With r2SCAN, we obtain for Co diffusion by exchange with a vacancy in cubic intermetallic Mo3Al (Pm-3n) (substituting for Mo, as a complex with a vacant Mo site) a net atomic charge of Co from Bader analysis, lowest-energy state of -0.66 e, a magnetic moment of Co in the lowest-energy state of 1.27 μ_B, a defect-induced volume change upon relaxation, lowest-energy state of -8.0 Å³, a nearest cobalt-molybdenum separation in the lowest-energy state of 2.47 Å and a nearest cobalt-aluminum separation in the lowest-energy state of 2.64 Å.
Calculations on a Zn atom (neighbours O at 1.92, 1.95 and 2.03 Å; H at 1.75 Å; nearest metal Zn at 2.96 Å; 1.75 Å from the defect) at an O vacancy holding one H (charge +1; as H on metal; the missing O was bonded to 4 Zn; nearest metals Zn at 1.9 Å, Zn at 2.0 Å, Zn at 2.1 Å, Zn at 2.7 Å and Zn at 3.4 Å) in indium zinc oxide (amorphous, 1 In per 3 Zn) with r2SCAN (remark: not checked against measurements; a learned potential made the glass; without the cell's charged background, about 0.2 eV higher per unit of positive charge; with the core hole its sign may differ) yield a Zn 1s binding energy shift in the initial-state approximation, relative to the Zn mean in the pristine film of 0.88 eV and a defect-induced initial-state shift in the Zn 1s binding energy of the same atom of 0.81 eV.
Calculations on a C atom (in C12H10Co2O6; bonded to O and Co; one of 5 alike) of reacted dicobalt hexacarbonyl tert-butylacetylene (rearranged) on bare (-111) surface of monoclinic ZrO2 (coverage = 0.75/nm2) with PBEsol ΔSCF on r²SCAN+rVV10 geometries (remark: not checked against measurements; other products may be lower; less sure, as electrons probably drifted into a level that the hole pulls down) yield a core-level C 1s binding-energy shift (relative to C bonded to O and Co in gaseous CCTBA, a mean over 6 such atoms) of -0.33 eV.
With DD-PBE0 on HSE06 geometries, we obtain for Al on Si's site next to B on C's site in 4H-SiC (P63mc) (4H polytype, charge -1, spin 1/2, on the hexagonal site of Si and the quasi-cubic site of C, about Cs symmetry, nucleus: Si with 3 C at 1.89 to 1.91 Å and 1 B at 1.91 Å, 1.91 Å from the atom with the most spin, mean of 2 alike) an atomic spin population (Voronoi partitioning) of 0.019 electrons.
Calculations on the PtS2/Ga2S3 heterobilayer with polar α-In2Se3-type Ga2S3 (PtS2 (1×1) on the four-coordinate face of the polar monolayer (1×1), the latter strained to match and polarized toward the interface) with optB86b-vdW (remark: not checked against measurements; this method probably binds layers somewhat too strongly) yield an interlayer binding energy of 20.98 meV/Å^2.
With r2SCAN, we obtain for the recoil ejection of MoF2 from the surface of initially adsorbate-free Mo(110) slab with F added at an areal density of 4.8 nm⁻² (kick along the outward normal to the group MoF2 as a whole with ligands that it shared with its neighbours, which has 10 Mo-Mo and 4 F-Mo bonds to the surface and whose Mo lies 1.37 Å below the highest atom, 0.84 nm² cell at 0 K) (remark: this method missed its lab check on differences between elements' cohesive energies) a frozen-fragment dissociation energy for loss of neutral MoF2 of 10.75 eV.
With rev-vdW-DF2, we obtain for SiH4* dissociation into SiH3* + H* on the Ir(211) surface at an acac coverage of 1.6 nm⁻² (1.82 nm² cell, acac: acetylacetonate) (remark: this method missed its lab check on clean surfaces' barriers; a bond is so stretched that an adsorbate may be little more than its pieces; the layer rearranges into a higher form than its reference, and a lower one may exist; an adsorbed state may be short-lived; the layer has a lower arrangement that the search missed; counts from the reactant's rearranged layer; the search may have missed a lower arrangement of the layer; the saddle is mainly another motion than the bond's breaking; further bonds break past the saddle) an ETS − E(separately adsorbed products) of 3.06 eV.
Calculations on a Ga atom (bonded to 5 O; 3.73 Å from the defect) at an O vacancy with one H 4.0 Å away (charge -1; as H on metal; the missing O was bonded to 2 Ga and 2 Zn; the metals nearest to the vacant site are Ga at 1.3 Å, Zn at 1.8 Å, Zn at 2.0 Å, Zn at 3.1 Å and Ga at 3.6 Å) in a-InGaZnO (In:Ga:Zn = 1:3:6) with LAK on r²SCAN geometries (remark: such values missed their lab check; a learned potential made the glass; metals trap two of the electrons, and in HSE06 such forms are almost never as stable as charge +1; includes a lasting rearrangement of the glass) yield a C_Q (e²qQ/h) of ⁷¹Ga of 8.3 MHz.
With r2SCAN, we obtain for an O atom (bonded to 2 In and 1 Zn at 2.01 to 2.10 Å) in a-InGaZnO (In:Ga:Zn = 2:1:2) (defect-free, melt-quenched sample 6) (remark: such values missed their lab check; a learned potential made the glass; the sign means little, as η is near 1) an oxygen-17 quadrupolar coupling C_Q of -4.37 MHz and an EFG tensor asymmetry of 0.90.
Calculations on a Mg–Ta defect pair (Mg_Hf–Ta_Hf) in monoclinic HfO2 (charge 0, spin 1/2, about C1 symmetry, nucleus: O with 3 Hf at 2.03 to 2.15 Å, 2.81 Å from the atom with the most spin) with r²SCAN on HSE06 geometries (remark: this charge is never the stable one) yield a ¹⁷O nuclear quadrupole coupling e²Qq/h of -1.19 MHz and an atomic spin population (Voronoi partitioning) of 0.051 electrons.
With transition-state theory on r²SCAN+rVV10, we obtain for one He atom in As2Se3 (amorphous) (at one supercell's bottleneck, with a closest He–As contact of 2.70 Å and its centre 1.68 Å from the nearest atom of the empty host) (remark: not checked against measurements; a learned potential made the glass; a lower path may be missing; uncertain by an order of magnitude or more; a real film may be far more permeable) a common logarithm of that cell's permeation coefficient in mol/(m s Pa) for a dilute gas at 25 °C of -22.9, a common logarithm of that cell's permeation coefficient in mol/(m s Pa) for a dilute gas at 200 °C of -19.3 and a common logarithm of that cell's permeation coefficient in mol/(m s Pa) for a dilute gas at 400 °C of -17.4.
With HSE06 on r²SCAN geometries, we obtain for an O atom (bonded to 2 Ga and 3 Zn; to 2 Ga and 2 Zn without the defect; 3.16 Å from the defect) at an O vacancy with one H 2.7 Å away (charge -1; as H on metal; the missing O was bonded to 1 In and 3 Zn; the metals nearest to the vacant site are In at 1.4 Å, Zn at 2.2 Å, Zn at 2.4 Å, Zn at 3.0 Å and In at 3.2 Å) in amorphous InGaZnO4 (remark: such values missed their lab check; a learned potential made the glass; metals trap two of the electrons, and in HSE06 such forms are almost never as stable as charge +1; includes a lasting rearrangement of the glass) an oxygen-17 quadrupolar coupling C_Q of -2.19 MHz.
Calculations on the gas-phase dissociative ionization e⁻ + HfCl(NMe2) → HfCl + NMe2⁺ (rearranged) + 2 e⁻ with CCSD(T)//ωB97X-D3(BJ) (remark: not checked against measurements; the spin-orbit correction may lower a closed shell slightly too much) yield a thermodynamic threshold (T = 0 K) of 9.92 eV.
With B2GP-PLYP-D3(BJ)//ωB97X-D3(BJ), we obtain for the gas-phase ion-pair formation e⁻ + Ni(OH)(iPr-amd) → Ni(iPr-amd)⁺ + OH⁻ + e⁻ (iPr-amd: N,N'-diisopropylacetamidinato) (remark: not checked against measurements) a thermodynamic threshold (T = 0 K) of 7.99 eV.
Calculations on the gas-phase protolysis TaH3Cp2 + CH3CH2OH → TaH2(CH3CH2O)Cp2 + H2 with r²SCAN-D4//ωB97X-D3(BJ) (remark: the same calculation in ωB97M-V missed its lab check on transition metals' reaction enthalpies) yield a ΔH_rxn at 298 K of -31.1 kJ mol⁻¹.
Calculations on Ru-site Pd in amorphous Ru50Zr50 (mean of the per-site values) with RPBE on r²SCAN geometries (remark: the same calculation in r2SCAN missed its lab check; a learned potential made the glass; sites were chosen for an easy hop of the host's atom) yield a Q − Q_self for the vacancy hop, with Ru as the self-diffusing atom (barrier difference less binding) of -0.20 eV.